First-principles data

| Crystal | Symmetry | Case | Theory | Result | observed |
|---|---|---|---|---|---|
| Cu$_4$HfZrSe$_6$ | Pm | - | MN15 | calculated direct band gap 2.690 eV | - |
| Ti$_4$TaCrB$_4$ | P3m1 | - | GGA-PBEsol | average volume per atom 13 A^3/atom | - |
| Rb$_2$K$_2$CdP$_2$ | R-3m | - | PET-OMat-S (machine-learned potential) | formation energy per atom -0.3 eV/atom | - |
| Ca$_3$Fe$_2$O$_4$Cl$_2$ | I4/mmm | - | r2SCAN+rVV10 | DOS within ~0.4 eV of E$_F$ 0.177 states/eV per atom; near-E$_F$ spin polarization -53.48 %; maximum site-projected spin moment 3.367 Bohr magnetons | - |
| Nb$_7$Sn | I4/mmm | (110)-plane biaxial strain: +2.4%, cell clamped out of plane | MACE-MPA-0 (machine-learned potential) | E$_{strained}$ − E$_{unstrained}$ 23.87 meV/atom; mean in-plane stress (negative in compression) 8.015 GPa | - |
| aluminum nitride | F-43m | at 9 GPa | HSE06 | calculated bandgap 4.6 eV | AlN (zincblende, F-43m) at ambient pressure: band gap = 5.4 eV (0 K) |
| LaNi2AsN | Cmcm | +4.5% shear strain between [001] and [010] | r²SCAN | avg. NN distance r$_{NN}$ 2.156 Å; distance from nickel to the closest atom in its first coordination shell 1.954 Å; longest Ni–neighbour distance in the first coordination sphere 1.958 Å | - |
| VPSe | Immm | - | r²SCAN | DOS within ~0.2 eV of E$_F$ 0.529 states/eV per atom; near-E$_F$ spin polarization 28.29 %; maximum site-projected spin moment 0.749 Bohr magnetons | - |